Relaxed structures from a DFT study of the reaction N-H* + Pt(MeCp)Me3 → N-Pt(MeCp)Me2* + CH4 (first ligand exchange) on β-Si3N4(0001) with 6.0 NH2 and 6.0 NH per nm²

They can include metastable forms, forms that only their symmetry keeps from distorting, and reference structures, such as a clean host or a free molecule. Many lattices were held, and may come from another functional. Learned potentials proposed many of the starting structures, and made any amorphous part.

A slab (8 C, 57 H, 69 N, 1 Pt and 45 Si atoms), relaxed in r2SCAN+rVV10 with the first 60 atoms held:
180
Lattice="13.1581 0 0 -6.5791 11.3953 0 0 0 27.5" pbc="T T F"
H 10.907 0.976 6
H 6.859 1.361 6
H 1.971 1.461 6
H 4.328 4.775 6
H 0.28 5.159 6
H 8.55 5.26 6
H -2.251 8.573 6
H 6.859 8.958 6
H 1.971 9.058 6
H 4.546 1.866 6.36
H -0.657 2.727 6.36
H 9.269 3.005 6.359
H -2.033 5.664 6.36
H 5.922 6.525 6.36
H 2.689 6.803 6.359
H 4.546 9.463 6.36
H -0.657 10.323 6.36
H -3.89 10.602 6.359
N 8.772 0 7.197
Si 10.487 0.212 7.197
Si 7.731 1.379 7.197
Si 1.52 2.207 7.197
N -0.203 2.392 7.197
N 4.609 2.426 7.197
N 8.752 2.779 7.197
N 2.193 3.798 7.197
Si 3.908 4.011 7.197
Si 1.152 5.177 7.197
Si 8.099 6.006 7.197
N -1.97 6.225 7.197
N 6.376 6.191 7.197
N 2.173 6.577 7.197
N -4.386 7.597 7.197
Si -2.672 7.809 7.197
Si 7.731 8.975 7.197
Si 1.52 9.804 7.197
N -0.203 9.989 7.197
N 4.609 10.023 7.197
N -4.406 10.375 7.197
N 4.386 0 8.649
N 10.985 1.02 8.649
N 1.97 1.372 8.649
N 6.783 1.406 8.649
Si 5.059 1.591 8.649
Si -1.152 2.42 8.649
Si 9.251 3.586 8.649
N -2.193 3.799 8.649
N 4.406 4.818 8.649
N 0.203 5.205 8.649
N 8.549 5.171 8.649
Si -1.52 5.389 8.649
Si 5.427 6.218 8.649
Si 2.672 7.384 8.649
N 4.386 7.597 8.649
N -2.173 8.617 8.649
N 1.97 8.969 8.649
N 6.782 9.003 8.649
Si 5.059 9.188 8.649
Si -1.152 10.017 8.649
Si -3.908 11.183 8.649
Si 10.492 0.199 10.099
Si 7.74 1.387 10.099
Si 1.506 2.208 10.101
N -0.218 2.391 10.093
N 4.615 2.412 10.093
N 8.76 2.79 10.092
N 2.193 3.799 10.134
Si 3.914 3.998 10.1
Si 1.16 5.191 10.101
Si 8.084 6.007 10.1
N -1.962 6.211 10.094
N 6.36 6.191 10.094
N 2.179 6.594 10.094
N -4.386 7.597 10.133
Si -2.664 7.797 10.099
Si 7.737 8.988 10.101
Si 1.506 9.799 10.115
N -0.219 9.988 10.096
N 4.617 10.009 10.093
N -4.399 10.388 10.093
N 2.193 11.392 10.134
N 10.991 1.003 11.55
N 6.793 1.421 11.55
N 1.952 1.372 11.553
Si 5.075 1.584 11.551
Si -1.163 2.407 11.553
Si 9.247 3.6 11.552
N -2.193 3.797 11.645
N 4.416 4.796 11.555
N 0.215 5.217 11.555
N 8.53 5.173 11.554
Si -1.504 5.383 11.554
Si 5.413 6.208 11.554
Si 2.664 7.405 11.557
N 4.384 7.598 11.646
N -2.165 8.598 11.553
N 1.938 8.972 11.581
N 6.791 9.022 11.555
Si 5.07 9.187 11.557
Si -1.158 10.005 11.559
Si -3.91 11.196 11.553
N -2.193 11.393 11.645
N -0.153 2.424 12.931
N 4.563 2.445 12.934
N 8.755 2.728 12.935
N -2.02 6.248 12.936
N 6.419 6.223 12.936
N 2.201 6.489 12.925
N -0.164 10.034 12.95
N 4.548 10.048 12.939
N -4.401 10.318 12.935
Si 10.468 0.231 13.012
Si 7.723 1.366 13.009
Si 1.538 2.201 13.016
Si 3.901 4.016 13.014
Si 1.148 5.147 13.013
Si 8.112 6.006 13.014
Si -2.689 7.818 13.005
Si 7.723 8.959 13.014
Si 1.533 9.804 13.077
N 8.766 0.007 13.188
N 2.197 3.787 13.188
N 8.768 7.595 13.177
H 4.148 1.811 13.618
H 9.525 2.657 13.603
H -0.493 3.105 13.612
H -2.446 5.615 13.616
H 2.982 6.405 13.58
H 6.088 6.914 13.611
H 4.054 9.413 13.577
H -3.639 10.269 13.613
H -0.508 10.736 13.605
H 1.918 7.926 14.272
N 10.913 1.168 14.396
N 6.719 1.316 14.42
N 2.094 1.363 14.424
N 4.349 4.919 14.417
N 0.141 5.089 14.417
N 8.673 5.171 14.422
N -2.24 8.724 14.409
N 2.099 8.915 14.428
N 6.714 8.89 14.416
H 1.776 0.411 14.548
H 11.898 1.365 14.516
H 8.384 4.206 14.522
H 5.328 5.141 14.541
H -0.523 5.842 14.541
H -1.246 8.887 14.52
H 6.029 9.629 14.512
H 6.084 2.093 14.554
H 10.502 0.821 15.252
H 7.256 1.121 15.255
H 2.016 1.895 15.281
H 3.913 4.622 15.28
H 0.632 4.876 15.275
H 8.548 5.687 15.283
H -2.669 8.391 15.262
H 7.208 8.726 15.285
H 4.248 9.843 15.608
H 3.629 7.377 15.845
H -0.892 10.634 15.845
H 2.06 6.622 16.226
Pt 1.842 9.212 16.448
C 2.782 7.385 16.531
C 3.757 9.936 16.573
C -0.331 10.233 16.678
H -1.008 8.095 16.794
H 3.708 10.986 16.873
C -0.39 8.896 17.171
H 7.447 0.607 17.334
H 4.312 9.375 17.329
C 0.615 10.956 17.441
H 3.12 7.201 17.554
C 0.548 8.799 18.238
C 1.189 10.066 18.417
H 0.76 7.911 18.821
H 2.845 11.201 19.173
C 2.14 10.435 19.504
H 2.714 9.568 19.837
H 1.599 10.831 20.369

A slab (8 C, 57 H, 69 N, 1 Pt and 45 Si atoms), relaxed in r2SCAN+rVV10 with the first 60 atoms held:
180
Lattice="13.1581 0 0 -6.5791 11.3953 0 0 0 27.5" pbc="T T F"
H 10.907 0.976 6
H 6.859 1.361 6
H 1.971 1.461 6
H 4.328 4.775 6
H 0.28 5.159 6
H 8.55 5.26 6
H -2.251 8.573 6
H 6.859 8.958 6
H 1.971 9.058 6
H 4.546 1.866 6.36
H -0.657 2.727 6.36
H 9.269 3.005 6.359
H -2.033 5.664 6.36
H 5.922 6.525 6.36
H 2.689 6.803 6.359
H 4.546 9.463 6.36
H -0.657 10.323 6.36
H -3.89 10.602 6.359
N 8.772 0 7.197
Si 10.487 0.212 7.197
Si 7.731 1.379 7.197
Si 1.52 2.207 7.197
N -0.203 2.392 7.197
N 4.609 2.426 7.197
N 8.752 2.779 7.197
N 2.193 3.798 7.197
Si 3.908 4.011 7.197
Si 1.152 5.177 7.197
Si 8.099 6.006 7.197
N -1.97 6.225 7.197
N 6.376 6.191 7.197
N 2.173 6.577 7.197
N -4.386 7.597 7.197
Si -2.672 7.809 7.197
Si 7.731 8.975 7.197
Si 1.52 9.804 7.197
N -0.203 9.989 7.197
N 4.609 10.023 7.197
N -4.406 10.375 7.197
N 4.386 0 8.649
N 10.985 1.02 8.649
N 1.97 1.372 8.649
N 6.783 1.406 8.649
Si 5.059 1.591 8.649
Si -1.152 2.42 8.649
Si 9.251 3.586 8.649
N -2.193 3.799 8.649
N 4.406 4.818 8.649
N 0.203 5.205 8.649
N 8.549 5.171 8.649
Si -1.52 5.389 8.649
Si 5.427 6.218 8.649
Si 2.672 7.384 8.649
N 4.386 7.597 8.649
N -2.173 8.617 8.649
N 1.97 8.969 8.649
N 6.782 9.003 8.649
Si 5.059 9.188 8.649
Si -1.152 10.017 8.649
Si -3.908 11.183 8.649
Si 10.492 0.198 10.103
Si 7.739 1.388 10.1
Si 1.505 2.206 10.101
N -0.219 2.387 10.093
N 4.614 2.413 10.089
N 8.761 2.79 10.092
N 2.193 3.798 10.134
Si 3.913 3.998 10.099
Si 1.16 5.19 10.098
Si 8.085 6.006 10.101
N -1.964 6.213 10.092
N 6.36 6.19 10.094
N 2.179 6.593 10.093
N -4.386 7.598 10.136
Si -2.664 7.799 10.102
Si 7.736 8.987 10.102
Si 1.505 9.799 10.116
N -0.219 9.99 10.096
N 4.617 10.008 10.095
N -4.398 10.386 10.092
N 2.193 11.392 10.138
Si 5.072 1.584 11.544
Si 9.253 3.6 11.55
N 0.211 5.213 11.546
Si -1.506 5.382 11.548
N 10.991 0.996 11.561
N 1.946 1.367 11.553
N 6.793 1.431 11.552
Si -1.164 2.402 11.554
N -2.189 3.796 11.638
N 4.415 4.797 11.554
N 8.531 5.17 11.554
Si 5.415 6.207 11.555
Si 2.659 7.403 11.559
N 4.382 7.594 11.648
N -2.158 8.598 11.558
N 1.933 8.971 11.582
N 6.793 9.021 11.558
Si 5.07 9.182 11.56
Si -1.155 10.008 11.562
Si -3.909 11.194 11.55
N -2.192 11.394 11.639
N -0.164 2.415 12.938
N 4.524 2.438 12.918
N 8.784 2.717 12.93
N -2.022 6.241 12.932
N 6.424 6.224 12.936
N 2.192 6.476 12.919
N 4.541 10.033 12.944
N -4.39 10.314 12.933
Si 10.47 0.218 13.023
Si 7.729 1.372 13.01
Si 1.528 2.194 13.016
Si 3.884 4.019 13.006
Si 1.135 5.138 13.005
Si 8.119 6.007 13.014
Si -2.674 7.818 13.015
Si 7.732 8.957 13.013
N -0.163 10.045 12.953
Si 1.533 9.803 13.082
N 8.764 0.007 13.203
N 2.185 3.782 13.182
N -4.379 7.594 13.181
H 4.075 1.803 13.581
H 9.548 2.657 13.604
H -0.488 3.115 13.609
H -2.457 5.608 13.605
H 2.968 6.398 13.579
H 6.099 6.922 13.608
H 4.049 9.401 13.587
H -3.632 10.27 13.614
H -0.517 10.724 13.627
H 5.955 2.138 14.278
H 1.889 7.908 14.256
N 10.94 1.103 14.439
N 2.091 1.357 14.421
N 6.674 1.426 14.379
N 4.34 4.919 14.412
N 0.11 5.049 14.393
N 8.68 5.169 14.419
N -2.218 8.703 14.436
N 2.1 8.889 14.411
N 6.724 8.892 14.408
H 1.779 0.403 14.544
H 11.926 1.332 14.5
H 8.383 4.208 14.528
H 5.322 5.147 14.508
H -0.567 5.793 14.5
H 6.002 9.595 14.488
H -1.226 8.881 14.55
H 10.63 0.639 15.285
H 7.156 1.556 15.257
H 2.01 1.889 15.278
H 3.954 4.565 15.278
H 0.609 4.885 15.257
H 8.578 5.691 15.28
H -2.621 8.312 15.279
H 7.194 8.723 15.288
H 4.199 7.923 15.541
H 2.293 6.625 15.922
H -0.34 11.125 16.091
H 8.699 0.874 16.226
H 0.604 7.09 16.258
H 4.682 9.444 16.332
C 4.035 8.566 16.406
Pt 2.09 9.222 16.432
C 1.644 7.219 16.568
C 0.428 10.883 16.814
C 8.318 0.095 16.869
H 4.249 8.023 17.33
H -1.581 9.106 17.34
H 1.773 6.899 17.606
C 0.326 9.927 17.839
C 2.444 10.883 17.93
C -0.864 9.093 18.163
H 3.46 11.103 18.229
H -0.585 8.055 18.364
C 1.607 9.87 18.504
H -1.37 9.476 19.055
H 1.849 9.254 19.359

A slab (8 C, 57 H, 69 N, 1 Pt and 45 Si atoms), relaxed in r2SCAN+rVV10 with the first 60 atoms held:
180
Lattice="13.1581 0 0 -6.5791 11.3953 0 0 0 27.5" pbc="T T F"
H 10.907 0.976 6
H 6.859 1.361 6
H 1.971 1.461 6
H 4.328 4.775 6
H 0.28 5.159 6
H 8.55 5.26 6
H -2.251 8.573 6
H 6.859 8.958 6
H 1.971 9.058 6
H 4.546 1.866 6.36
H -0.657 2.727 6.36
H 9.269 3.005 6.359
H -2.033 5.664 6.36
H 5.922 6.525 6.36
H 2.689 6.803 6.359
H 4.546 9.463 6.36
H -0.657 10.323 6.36
H -3.89 10.602 6.359
N 8.772 0 7.197
Si 10.487 0.212 7.197
Si 7.731 1.379 7.197
Si 1.52 2.207 7.197
N -0.203 2.392 7.197
N 4.609 2.426 7.197
N 8.752 2.779 7.197
N 2.193 3.798 7.197
Si 3.908 4.011 7.197
Si 1.152 5.177 7.197
Si 8.099 6.006 7.197
N -1.97 6.225 7.197
N 6.376 6.191 7.197
N 2.173 6.577 7.197
N -4.386 7.597 7.197
Si -2.672 7.809 7.197
Si 7.731 8.975 7.197
Si 1.52 9.804 7.197
N -0.203 9.989 7.197
N 4.609 10.023 7.197
N -4.406 10.375 7.197
N 4.386 0 8.649
N 10.985 1.02 8.649
N 1.97 1.372 8.649
N 6.783 1.406 8.649
Si 5.059 1.591 8.649
Si -1.152 2.42 8.649
Si 9.251 3.586 8.649
N -2.193 3.799 8.649
N 4.406 4.818 8.649
N 0.203 5.205 8.649
N 8.549 5.171 8.649
Si -1.52 5.389 8.649
Si 5.427 6.218 8.649
Si 2.672 7.384 8.649
N 4.386 7.597 8.649
N -2.173 8.617 8.649
N 1.97 8.969 8.649
N 6.782 9.003 8.649
Si 5.059 9.188 8.649
Si -1.152 10.017 8.649
Si -3.908 11.183 8.649
Si 10.493 0.199 10.099
Si 7.74 1.387 10.099
Si 1.507 2.207 10.1
N -0.218 2.393 10.091
N 4.614 2.411 10.092
N 8.761 2.79 10.094
N 2.192 3.799 10.134
Si 3.914 3.997 10.1
Si 1.158 5.191 10.101
Si 8.085 6.007 10.101
N -1.963 6.212 10.094
N 6.36 6.19 10.093
N 2.178 6.593 10.094
N -4.387 7.598 10.134
Si -2.665 7.799 10.101
Si 7.736 8.987 10.102
Si 1.506 9.799 10.114
N -0.218 9.987 10.097
N 4.615 10.009 10.093
N -4.399 10.387 10.093
N 2.194 11.392 10.134
N 10.993 1.005 11.55
N 6.795 1.423 11.548
Si -1.163 2.412 11.549
N 1.953 1.371 11.552
Si 5.076 1.582 11.551
Si 9.244 3.601 11.555
N -2.195 3.8 11.648
N 4.416 4.796 11.553
N 0.212 5.222 11.555
N 8.528 5.173 11.555
Si -1.508 5.388 11.557
Si 5.413 6.206 11.552
Si 2.663 7.403 11.557
N 4.382 7.594 11.643
N -2.165 8.599 11.555
N 1.938 8.97 11.58
N 6.788 9.018 11.554
Si 5.066 9.183 11.556
Si -1.155 10.004 11.563
Si -3.91 11.193 11.555
N -2.191 11.391 11.647
N -0.15 2.439 12.925
N 4.558 2.443 12.93
N 8.751 2.728 12.94
N 6.414 6.219 12.937
N -2.027 6.251 12.941
N 2.201 6.49 12.93
N 4.543 10.039 12.937
N -4.407 10.318 12.936
Si 10.473 0.225 13.007
Si 7.72 1.365 13.012
Si 1.541 2.204 13.012
Si 3.903 4.015 13.012
Si 1.148 5.146 13.01
Si 8.108 6.006 13.015
Si -2.695 7.826 13.011
Si 7.716 8.959 13.015
N -0.161 10.028 12.957
Si 1.538 9.808 13.073
N 8.769 0.011 13.186
N 2.2 3.789 13.183
N 8.762 7.594 13.175
H 4.137 1.808 13.61
H 9.51 2.674 13.622
H -0.47 3.144 13.592
H -2.474 5.616 13.606
H 2.992 6.39 13.57
H 6.084 6.911 13.612
H 4.055 9.415 13.592
H -3.645 10.255 13.615
H -0.501 10.739 13.607
H 1.99 7.946 14.265
N 10.979 1.13 14.394
N 6.695 1.297 14.397
N 2.091 1.365 14.421
H 11.96 1.39 14.368
N 4.349 4.916 14.417
N 0.131 5.062 14.404
N 8.672 5.175 14.423
N -2.267 8.751 14.407
N 2.151 8.938 14.422
N 6.705 8.887 14.418
H 1.785 0.408 14.535
H 8.366 4.219 14.548
H 5.328 5.141 14.535
H -0.579 5.775 14.506
H -1.288 8.994 14.482
H 6.001 9.61 14.507
H 6.027 2.038 14.553
H 7.108 0.947 15.246
H 10.776 0.636 15.252
H 1.997 1.893 15.279
H 3.928 4.596 15.279
H 0.614 4.888 15.276
H 8.587 5.707 15.279
H -2.612 8.359 15.274
H 7.206 8.738 15.285
H 0.243 7.587 15.474
H 2.536 6.741 15.923
H 8.987 1.046 16.081
H 4.045 7.668 16.074
C 0.343 8.097 16.431
Pt 2.017 9.274 16.44
C 3.057 7.501 16.507
H -0.519 8.747 16.593
C 8.929 0.291 16.854
H 4.498 11.085 17.118
H 0.415 7.367 17.242
H 6.743 0.221 17.317
C 3.456 10.961 17.377
H 3.133 7.174 17.548
C 1.166 11.246 17.489
C 2.936 10.041 18.335
C 1.517 10.204 18.418
H 3.514 9.346 18.931
H -0.387 9.383 18.972
C 0.606 9.544 19.397
H 1.002 8.575 19.711
H 0.489 10.165 20.291

A slab (8 C, 57 H, 69 N, 1 Pt and 45 Si atoms), relaxed in r2SCAN+rVV10 with the first 60 atoms held:
180
Lattice="13.1581 0 0 -6.5791 11.3953 0 0 0 27.5" pbc="T T F"
H 10.907 0.976 6
H 6.859 1.361 6
H 1.971 1.461 6
H 4.328 4.775 6
H 0.28 5.159 6
H 8.55 5.26 6
H -2.251 8.573 6
H 6.859 8.958 6
H 1.971 9.058 6
H 4.546 1.866 6.36
H -0.657 2.727 6.36
H 9.268 3.005 6.359
H -2.033 5.664 6.36
H 5.922 6.525 6.36
H 2.69 6.803 6.359
H 4.546 9.463 6.36
H -0.657 10.323 6.36
H -3.89 10.602 6.359
N 8.772 0 7.197
Si 10.487 0.212 7.197
Si 7.731 1.378 7.197
Si 1.52 2.207 7.197
N -0.203 2.392 7.197
N 4.609 2.426 7.197
N 8.752 2.779 7.197
N 2.193 3.798 7.197
Si 3.908 4.011 7.197
Si 1.152 5.177 7.197
Si 8.099 6.006 7.197
N -1.97 6.225 7.197
N 6.376 6.19 7.197
N 2.173 6.577 7.197
N -4.386 7.597 7.197
Si -2.672 7.809 7.197
Si 7.731 8.975 7.197
Si 1.52 9.804 7.197
N -0.203 9.989 7.197
N 4.609 10.023 7.197
N -4.406 10.375 7.197
N 4.386 0 8.649
N 10.985 1.02 8.649
N 1.97 1.372 8.649
N 6.782 1.406 8.649
Si 5.059 1.591 8.649
Si -1.152 2.42 8.649
Si 9.251 3.586 8.649
N -2.193 3.798 8.649
N 4.406 4.818 8.649
N 0.203 5.205 8.649
N 8.549 5.171 8.649
Si -1.52 5.39 8.649
Si 5.427 6.218 8.649
Si 2.672 7.384 8.649
N 4.386 7.597 8.649
N -2.173 8.617 8.649
N 1.97 8.969 8.649
N 6.782 9.003 8.649
Si 5.059 9.188 8.649
Si -1.152 10.017 8.649
Si -3.908 11.183 8.649
Si 10.492 0.198 10.101
Si 7.74 1.387 10.099
Si 1.505 2.206 10.102
N -0.219 2.388 10.094
N 4.616 2.414 10.092
N 8.762 2.789 10.09
N 2.193 3.797 10.132
Si 3.914 3.998 10.1
Si 1.161 5.19 10.099
Si 8.085 6.007 10.101
N -1.963 6.211 10.094
N 6.359 6.192 10.096
N 2.18 6.593 10.096
N -4.386 7.599 10.133
Si -2.663 7.798 10.102
Si 7.736 8.988 10.1
Si 1.505 9.799 10.115
N -0.218 9.989 10.094
N 4.616 10.008 10.097
N -4.398 10.386 10.092
N 2.193 11.391 10.135
N 6.795 1.426 11.55
Si 5.077 1.586 11.549
Si 9.249 3.6 11.549
N 0.214 5.209 11.548
N 4.388 0 11.639
N 10.989 0.998 11.556
N 1.95 1.367 11.552
Si -1.164 2.402 11.555
N -2.191 3.795 11.644
N 4.412 4.8 11.555
N 8.533 5.172 11.551
Si -1.504 5.381 11.553
Si 5.414 6.209 11.556
Si 2.659 7.403 11.563
N -2.157 8.597 11.557
N 1.934 8.972 11.583
N 6.791 9.019 11.555
Si 5.068 9.188 11.563
Si -1.157 10.007 11.557
Si -3.906 11.194 11.551
N 4.381 7.598 11.655
N -0.159 2.407 12.937
N 4.553 2.446 12.927
N 8.758 2.729 12.93
N -2.011 6.243 12.938
N 6.423 6.218 12.937
N 2.188 6.478 12.926
N -0.167 10.046 12.95
N -4.389 10.312 12.932
Si 10.463 0.232 13.021
Si 7.722 1.374 13.014
Si 1.534 2.191 13.017
Si 3.892 4.016 13.008
Si 1.138 5.132 13.007
Si 8.119 6.002 13.014
Si -2.673 7.817 13.015
Si 7.74 8.951 13.002
N 4.547 10.047 12.952
Si 1.529 9.807 13.078
N 8.762 0.009 13.199
N 2.191 3.778 13.182
N -4.377 7.588 13.172
H 4.136 1.81 13.608
H 9.523 2.673 13.604
H -0.487 3.103 13.609
H -2.44 5.609 13.614
H 2.954 6.415 13.599
H 6.098 6.911 13.613
H 4.048 9.413 13.588
H -3.622 10.252 13.605
H -0.508 10.764 13.591
H 1.841 7.917 14.25
N 10.896 1.159 14.414
N 2.097 1.356 14.422
N 6.7 1.352 14.4
N 4.342 4.91 14.429
N 0.119 5.035 14.399
N 8.678 5.17 14.423
N -2.239 8.726 14.419
N 2.095 8.889 14.408
N 6.726 8.892 14.399
H 6.012 9.611 14.415
H 1.801 0.396 14.54
H 6.039 2.109 14.504
H 8.373 4.214 14.55
H 5.332 5.105 14.527
H -0.54 5.788 14.543
H -1.265 8.984 14.511
H 11.865 1.393 14.575
H 10.4 0.911 15.258
H 7.151 1.11 15.27
H 2.014 1.881 15.283
H 3.966 4.5 15.276
H 0.613 4.816 15.254
H 8.603 5.705 15.279
H -2.619 8.378 15.289
H 7.228 8.847 15.277
H 0.094 10.357 15.665
H 0.113 7.749 15.825
H 4.997 10.53 15.932
H 5.073 7.827 16.006
H 1.441 6.669 16.312
Pt 2.298 9.112 16.427
C 0.916 7.599 16.547
C 0.645 10.313 16.603
C 4.572 8.464 16.723
C 4.526 9.9 16.672
H 0.982 11.316 16.878
H -0.009 9.933 17.392
H 3.816 5.929 17.451
H 0.507 7.56 17.559
C 3.725 10.349 17.74
C 3.813 8.03 17.831
H 3.491 11.379 17.973
C 3.631 6.62 18.276
C 3.234 9.197 18.447
H 2.621 6.445 18.655
H 4.333 6.382 19.081
H 2.644 9.207 19.353

A slab (8 C, 57 H, 69 N, 1 Pt and 45 Si atoms), relaxed in r2SCAN+rVV10 with the first 60 atoms held:
180
Lattice="13.1581 0 0 -6.5791 11.3953 0 0 0 27.5" pbc="T T F"
H 10.907 0.976 6
H 6.859 1.361 6
H 1.971 1.461 6
H 4.328 4.775 6
H 0.28 5.159 6
H 8.55 5.26 6
H -2.251 8.573 6
H 6.859 8.958 6
H 1.971 9.058 6
H 4.546 1.866 6.36
H -0.657 2.727 6.36
H 9.269 3.005 6.359
H -2.033 5.664 6.36
H 5.922 6.525 6.36
H 2.689 6.803 6.359
H 4.546 9.463 6.36
H -0.657 10.323 6.36
H -3.89 10.602 6.359
N 8.772 0 7.197
Si 10.487 0.212 7.197
Si 7.731 1.379 7.197
Si 1.52 2.207 7.197
N -0.203 2.392 7.197
N 4.609 2.426 7.197
N 8.752 2.779 7.197
N 2.193 3.798 7.197
Si 3.908 4.011 7.197
Si 1.152 5.177 7.197
Si 8.099 6.006 7.197
N -1.97 6.225 7.197
N 6.376 6.191 7.197
N 2.173 6.577 7.197
N -4.386 7.597 7.197
Si -2.672 7.809 7.197
Si 7.731 8.975 7.197
Si 1.52 9.804 7.197
N -0.203 9.989 7.197
N 4.609 10.023 7.197
N -4.406 10.375 7.197
N 4.386 0 8.649
N 10.985 1.02 8.649
N 1.97 1.372 8.649
N 6.783 1.406 8.649
Si 5.059 1.591 8.649
Si -1.152 2.42 8.649
Si 9.251 3.586 8.649
N -2.193 3.799 8.649
N 4.406 4.818 8.649
N 0.203 5.205 8.649
N 8.549 5.171 8.649
Si -1.52 5.389 8.649
Si 5.427 6.218 8.649
Si 2.672 7.384 8.649
N 4.386 7.597 8.649
N -2.173 8.617 8.649
N 1.97 8.969 8.649
N 6.782 9.003 8.649
Si 5.059 9.188 8.649
Si -1.152 10.017 8.649
Si -3.908 11.183 8.649
N 8.775 0.001 10.131
Si 10.497 0.203 10.112
Si 7.74 1.389 10.098
Si 1.504 2.206 10.101
N -0.22 2.387 10.094
N 4.613 2.413 10.091
N 8.761 2.791 10.091
N 2.192 3.797 10.134
Si 3.913 4 10.101
Si 1.161 5.189 10.1
Si 8.086 6.006 10.101
N -1.962 6.212 10.094
N 6.362 6.191 10.093
N 2.186 6.588 10.093
N -4.386 7.597 10.133
Si -2.665 7.797 10.101
Si 7.737 8.987 10.101
Si 1.507 9.807 10.099
N -0.219 9.99 10.094
N 4.62 10.011 10.097
N -4.398 10.388 10.095
N 6.79 1.419 11.546
Si 5.071 1.586 11.55
N 1.949 8.97 11.547
N 10.996 0.995 11.575
N 1.95 1.372 11.557
Si -1.164 2.403 11.556
Si 9.252 3.597 11.553
N -2.188 3.797 11.642
N 4.414 4.805 11.553
N 0.219 5.224 11.554
N 8.536 5.17 11.553
Si -1.501 5.384 11.552
Si 5.42 6.211 11.556
Si 2.673 7.403 11.552
N 4.391 7.601 11.648
N -2.165 8.597 11.556
N 6.795 9.019 11.557
Si 5.074 9.193 11.564
Si -1.161 10.003 11.556
Si -3.912 11.194 11.558
N -2.193 11.392 11.649
N -0.145 2.455 12.932
N 4.551 2.451 12.927
N 8.768 2.718 12.931
N -2.013 6.244 12.938
N 6.428 6.216 12.937
N 2.183 6.526 12.934
N -0.159 10.007 12.943
N -4.399 10.314 12.943
Si 7.725 1.366 13
Si 1.547 2.218 13.013
Si 3.902 4.029 13.014
Si 1.153 5.17 13.012
Si 8.122 6 13.014
Si -2.676 7.817 13.016
Si 7.729 8.948 13.013
Si 1.539 9.801 13.012
N 4.556 10.047 12.955
Si 10.464 0.23 13.063
N 2.198 3.807 13.183
N -4.378 7.589 13.178
N 2.177 11.389 13.172
H 4.124 1.82 13.608
H 9.549 2.602 13.587
H -0.453 3.192 13.571
H -2.451 5.611 13.61
H 2.941 6.482 13.615
H 6.101 6.908 13.614
H 4.109 9.4 13.609
H -3.629 10.249 13.611
H -0.491 10.706 13.61
H 11.824 1.552 14.277
N 10.883 1.192 14.419
N 2.117 1.379 14.413
N 6.715 1.351 14.404
H 6.037 2.104 14.441
N 4.351 4.924 14.424
N 0.147 5.104 14.418
N 8.691 5.159 14.418
N -2.236 8.72 14.426
N 6.715 8.857 14.408
N 2.141 8.967 14.397
H 1.843 0.411 14.516
H 8.408 4.191 14.508
H 5.332 5.142 14.539
H -0.54 5.839 14.526
H -1.253 8.931 14.547
H 6.011 9.579 14.494
H 1.825 8.024 14.574
H 7.282 1.34 15.245
H 2.197 9.524 15.238
H 2.022 1.889 15.282
H 3.943 4.579 15.283
H 0.643 4.924 15.281
H 8.569 5.669 15.284
H -2.652 8.38 15.283
H 7.214 8.722 15.278
H 12.934 0.199 15.505
H 0.168 10.767 15.808
H -0.668 2.688 15.899
H 10.915 3.51 16.016
Pt 10.604 0.961 16.435
C 12.429 0.049 16.458
C -1.591 2.764 16.475
H 5.68 10.379 16.629
C 0.426 10.499 16.835
H 0.58 9.42 16.89
H -0.139 0.47 17.275
H 7.524 1.987 17.28
H -0.449 10.749 17.446
C 1.613 11.24 17.351
C 8.28 1.258 17.541
H -1.363 3.017 17.513
H 2.991 9.597 17.907
C 2.775 10.657 17.887
C 9.468 1.533 18.27
C 10.164 0.296 18.47
H 9.761 2.495 18.665
H 11.031 0.146 19.099
